At the scalar-relativistic CCSD(T) level, a pair of neutral Nb and Os atoms in vacuum (lowest state found, referenced to the free atoms) (remark: not checked against measurements) shows an interaction energy (0.9 Å apart) of 375.0 eV and an interaction energy (1 Å apart) of 222.3 eV.
At the scalar-relativistic Hartree-Fock level, an isolated pair of neutral Ne and Sn atoms (lowest electronic state found, relative to the separate atoms) (remark: not checked against measurements) shows an interaction energy (0.2 Å apart) of 9135.8 eV, an interaction energy (0.25 Å apart) of 5621.2 eV, an interaction energy (0.3 Å apart) of 3704.3 eV, an interaction energy (0.35 Å apart) of 2586.1 eV, an interaction energy (0.4 Å apart) of 1861.9 eV and an interaction energy (0.45 Å apart) of 1351.4 eV.
According to scalar-relativistic ωB97M-V, a pair of neutral As and Pb atoms in vacuum (lowest state found, referenced to the free atoms) (remark: not checked against measurements) has an interaction energy (0.8 Å apart) of 604.7 eV, an interaction energy (0.9 Å apart) of 371.3 eV and an interaction energy (1 Å apart) of 230.1 eV.
According to scalar-relativistic ωB97M-V, a pair of neutral Se and Re atoms in vacuum (lowest state found, referenced to the free atoms) (remark: not checked against measurements; lacks spin-orbit coupling, which matters here) has an interaction energy (1.6 Å apart) of 10.05 eV, an interaction energy (1.8 Å apart) of 1.409 eV, an interaction energy (2 Å apart) of -1.808 eV and an interaction energy (2.2 Å apart) of -2.634 eV.
According to scalar-relativistic MP2, a pair of neutral Hf and Pb atoms in vacuum (lowest state found, referenced to the free atoms) (remark: not checked against measurements; lacks spin-orbit coupling, which matters here) has an interaction energy (2 Å apart) of 2.502 eV, an interaction energy (2.2 Å apart) of -0.963 eV and an interaction energy (2.4 Å apart) of -2.357 eV.
At the scalar-relativistic LDA level, a pair of neutral P and W atoms in vacuum (lowest state found, referenced to the free atoms) (remark: not checked against measurements; lacks spin-orbit coupling, which matters here) shows an interaction energy (1.5 Å apart) of 7.638 eV, an interaction energy (1.6 Å apart) of 2.105 eV, an interaction energy (1.8 Å apart) of -3.650 eV and an interaction energy (2 Å apart) of -5.459 eV.
At the scalar-relativistic PBE0 level, an isolated pair of neutral He and Mg atoms (lowest electronic state found, relative to the separate atoms) (remark: not checked against measurements) shows an interaction energy (1.2 Å apart) of 5.059 eV, an interaction energy (1.3 Å apart) of 3.611 eV, an interaction energy (1.4 Å apart) of 2.669 eV, an interaction energy (1.5 Å apart) of 2.036 eV, an interaction energy (1.6 Å apart) of 1.595 eV and an interaction energy (1.8 Å apart) of 1.029 eV.
According to scalar-relativistic CCSD(T), an isolated pair of neutral P and Pd atoms (lowest electronic state found, relative to the separate atoms) (remark: not checked against measurements) has an interaction energy (1.2 Å apart) of 36.27 eV, an interaction energy (1.3 Å apart) of 21.69 eV, an interaction energy (1.4 Å apart) of 12.55 eV, an interaction energy (1.5 Å apart) of 6.616 eV, an interaction energy (1.6 Å apart) of 2.861 eV and an interaction energy (1.8 Å apart) of -0.830 eV.
According to scalar-relativistic CCSD(T), a pair of neutral Na and Ar atoms in vacuum (lowest state found, referenced to the free atoms) (remark: not checked against measurements) has an interaction energy (0.4 Å apart) of 964.2 eV, an interaction energy (0.45 Å apart) of 732.2 eV, an interaction energy (0.5 Å apart) of 544.9 eV, an interaction energy (0.6 Å apart) of 306.8 eV, an interaction energy (0.7 Å apart) of 184.1 eV and an interaction energy (0.8 Å apart) of 118.0 eV.
According to scalar-relativistic CCSD(T), an isolated pair of neutral H and Ir atoms (lowest electronic state found, relative to the separate atoms) (remark: not checked against measurements) has an interaction energy (0.07 Å apart) of 8346.0 eV, an interaction energy (0.1 Å apart) of 4749.6 eV, an interaction energy (0.125 Å apart) of 3247.4 eV, an interaction energy (0.15 Å apart) of 2320.3 eV, an interaction energy (0.2 Å apart) of 1286.6 eV and an interaction energy (0.25 Å apart) of 782.3 eV.
At the scalar-relativistic MP2 level, an isolated pair of neutral Cr and Nb atoms (lowest electronic state found, relative to the separate atoms) (remark: not checked against measurements) shows an interaction energy (0.35 Å apart) of 4469.3 eV, an interaction energy (0.4 Å apart) of 3100.9 eV, an interaction energy (0.45 Å apart) of 2226.2 eV, an interaction energy (0.5 Å apart) of 1631.8 eV, an interaction energy (0.6 Å apart) of 920.7 eV and an interaction energy (0.7 Å apart) of 523.8 eV.
According to scalar-relativistic CCSD(T), a pair of neutral In and Os atoms in vacuum (lowest state found, referenced to the free atoms) (remark: not checked against measurements; lacks spin-orbit coupling, which matters here; less sure, as one determinant describes the pair poorly) has an interaction energy (1.5 Å apart) of 33.77 eV and an interaction energy (2 Å apart) of 2.049 eV.
At the scalar-relativistic ωB97M-V level, a pair of neutral Y and Hf atoms in vacuum (lowest state found, referenced to the free atoms) (remark: not checked against measurements) shows an interaction energy (0.35 Å apart) of 9490.6 eV, an interaction energy (0.4 Å apart) of 6502.6 eV, an interaction energy (0.45 Å apart) of 4583.2 eV, an interaction energy (0.5 Å apart) of 3262.3 eV, an interaction energy (0.6 Å apart) of 1701.2 eV and an interaction energy (0.7 Å apart) of 961.3 eV.
At the scalar-relativistic LDA level, a pair of neutral Cl and Br atoms in vacuum (lowest state found, referenced to the free atoms) (remark: not checked against measurements) shows an interaction energy (0.2 Å apart) of 10994.7 eV, an interaction energy (0.25 Å apart) of 6734.8 eV, an interaction energy (0.3 Å apart) of 4369.6 eV, an interaction energy (0.35 Å apart) of 2994.6 eV, an interaction energy (0.4 Å apart) of 2151.5 eV and an interaction energy (0.45 Å apart) of 1585.8 eV.
At the scalar-relativistic PBE0 level, a pair of neutral Sr and Ta atoms in vacuum (lowest state found, referenced to the free atoms) (remark: not checked against measurements) shows an interaction energy (0.8 Å apart) of 575.6 eV, an interaction energy (0.9 Å apart) of 357.0 eV and an interaction energy (1 Å apart) of 225.4 eV.
At the scalar-relativistic MP2 level, a pair of neutral Fe and Cs atoms in vacuum (lowest state found, referenced to the free atoms) (remark: not checked against measurements) shows an interaction energy (2.2 Å apart) of 0.679 eV, an interaction energy (2.4 Å apart) of -0.035 eV and an interaction energy (2.6 Å apart) of -0.434 eV.
According to scalar-relativistic LDA, a pair of neutral Sb and Au atoms in vacuum (lowest state found, referenced to the free atoms) (remark: not checked against measurements) has an interaction energy (1.5 Å apart) of 33.32 eV, an interaction energy (1.6 Å apart) of 19.87 eV, an interaction energy (1.8 Å apart) of 5.477 eV, an interaction energy (2 Å apart) of -0.449 eV, an interaction energy (2.2 Å apart) of -2.663 eV and an interaction energy (2.4 Å apart) of -3.249 eV.
At the scalar-relativistic PBE0 level, a pair of neutral Zr and Cd atoms in vacuum (lowest state found, referenced to the free atoms) (remark: not checked against measurements) shows an interaction energy (2.2 Å apart) of 1.659 eV, an interaction energy (2.4 Å apart) of 0.370 eV, an interaction energy (2.6 Å apart) of -0.224 eV and an interaction energy (2.8 Å apart) of -0.452 eV.
According to scalar-relativistic r2SCAN, a pair of neutral Mg and Hf atoms in vacuum (lowest state found, referenced to the free atoms) (remark: not checked against measurements; lacks spin-orbit coupling, which matters here) has an interaction energy (2.6 Å apart) of -0.123 eV and an interaction energy (2.8 Å apart) of -0.365 eV.
At the scalar-relativistic Hartree-Fock level, an isolated pair of neutral Br atoms (lowest electronic state found, relative to the separate atoms) (remark: not checked against measurements) shows an interaction energy (2.2 Å apart) of -0.604 eV.
According to scalar-relativistic MP2, a pair of neutral H and Sn atoms in vacuum (lowest state found, referenced to the free atoms) (remark: not checked against measurements) has an interaction energy (0.05 Å apart) of 9349.9 eV, an interaction energy (0.07 Å apart) of 5837.3 eV, an interaction energy (0.1 Å apart) of 3391.0 eV, an interaction energy (0.125 Å apart) of 2343.1 eV, an interaction energy (0.15 Å apart) of 1706.3 eV and an interaction energy (0.2 Å apart) of 1014.7 eV.
At the scalar-relativistic ωB97M-V level, a pair of neutral C and Cu atoms in vacuum (lowest state found, referenced to the free atoms) (remark: not checked against measurements) shows an interaction energy (0.9 Å apart) of 34.15 eV, an interaction energy (1 Å apart) of 19.94 eV, an interaction energy (1.1 Å apart) of 11.14 eV, an interaction energy (1.2 Å apart) of 5.594 eV, an interaction energy (1.3 Å apart) of 2.133 eV and an interaction energy (1.4 Å apart) of 0.023 eV.
At the scalar-relativistic CCSD(T) level, a pair of neutral I and Ba atoms in vacuum (lowest state found, referenced to the free atoms) (remark: not checked against measurements; less sure, as one determinant describes the pair poorly) shows an interaction energy (0.8 Å apart) of 820.5 eV.
At the scalar-relativistic LDA level, a pair of neutral Se and Lu atoms in vacuum (lowest state found, referenced to the free atoms) (remark: not checked against measurements) shows an interaction energy (1.4 Å apart) of 30.11 eV, an interaction energy (1.5 Å apart) of 18.22 eV, an interaction energy (1.6 Å apart) of 10.03 eV, an interaction energy (1.8 Å apart) of 0.462 eV, an interaction energy (2 Å apart) of -3.853 eV and an interaction energy (2.2 Å apart) of -5.475 eV.
According to scalar-relativistic LDA, a pair of neutral F and As atoms in vacuum (lowest state found, referenced to the free atoms) (remark: not checked against measurements) has an interaction energy (0.45 Å apart) of 811.5 eV, an interaction energy (0.5 Å apart) of 594.6 eV, an interaction energy (0.6 Å apart) of 339.1 eV, an interaction energy (0.7 Å apart) of 203.7 eV, an interaction energy (0.8 Å apart) of 119.1 eV and an interaction energy (0.9 Å apart) of 66.80 eV.
According to scalar-relativistic r2SCAN, a pair of neutral Cr and Ni atoms in vacuum (lowest state found, referenced to the free atoms) (remark: not checked against measurements) has an interaction energy (0.25 Å apart) of 7345.8 eV, an interaction energy (0.3 Å apart) of 4725.6 eV, an interaction energy (0.35 Å apart) of 3210.7 eV, an interaction energy (0.4 Å apart) of 2280.8 eV, an interaction energy (0.45 Å apart) of 1605.3 eV and an interaction energy (0.5 Å apart) of 1118.7 eV.
At the scalar-relativistic ωB97M-V level, a pair of neutral Se and Y atoms in vacuum (lowest state found, referenced to the free atoms) (remark: not checked against measurements) shows an interaction energy (0.3 Å apart) of 8441.1 eV, an interaction energy (0.35 Å apart) of 5704.9 eV, an interaction energy (0.4 Å apart) of 3945.9 eV, an interaction energy (0.45 Å apart) of 2835.0 eV, an interaction energy (0.5 Å apart) of 2110.1 eV and an interaction energy (0.6 Å apart) of 1134.9 eV.
According to scalar-relativistic ωB97M-V, a pair of neutral F and Tl atoms in vacuum (lowest state found, referenced to the free atoms) (remark: not checked against measurements) has an interaction energy (0.6 Å apart) of 629.3 eV, an interaction energy (0.7 Å apart) of 366.5 eV and an interaction energy (0.8 Å apart) of 221.6 eV.
At the scalar-relativistic CCSD(T) level, a pair of neutral Al and Mo atoms in vacuum (lowest state found, referenced to the free atoms) (remark: not checked against measurements) shows an interaction energy (1.3 Å apart) of 28.02 eV, an interaction energy (1.4 Å apart) of 18.04 eV, an interaction energy (1.5 Å apart) of 11.57 eV, an interaction energy (1.6 Å apart) of 7.335 eV, an interaction energy (1.8 Å apart) of 2.732 eV and an interaction energy (2 Å apart) of 0.637 eV.
At the scalar-relativistic r2SCAN level, a pair of neutral B and C atoms in vacuum (lowest state found, referenced to the free atoms) (remark: not checked against measurements) shows an interaction energy (0.6 Å apart) of 58.83 eV, an interaction energy (0.7 Å apart) of 35.84 eV, an interaction energy (0.8 Å apart) of 19.96 eV, an interaction energy (0.9 Å apart) of 9.522 eV, an interaction energy (1 Å apart) of 2.905 eV and an interaction energy (1.1 Å apart) of -1.094 eV.
According to scalar-relativistic Hartree-Fock, an isolated pair of neutral Li and K atoms (lowest electronic state found, relative to the separate atoms) (remark: not checked against measurements) has an interaction energy (0.05 Å apart) of 11636.5 eV, an interaction energy (0.07 Å apart) of 7424.8 eV, an interaction energy (0.1 Å apart) of 4424.6 eV, an interaction energy (0.125 Å apart) of 3128.7 eV, an interaction energy (0.15 Å apart) of 2331.4 eV and an interaction energy (0.2 Å apart) of 1437.0 eV.
At the scalar-relativistic MP2 level, a pair of neutral Mo and Te atoms in vacuum (lowest state found, referenced to the free atoms) (remark: not checked against measurements) shows an interaction energy (0.8 Å apart) of 620.4 eV, an interaction energy (0.9 Å apart) of 391.3 eV, an interaction energy (1 Å apart) of 256.6 eV, an interaction energy (1.1 Å apart) of 170.6 eV, an interaction energy (1.2 Å apart) of 113.4 eV and an interaction energy (1.3 Å apart) of 75.41 eV.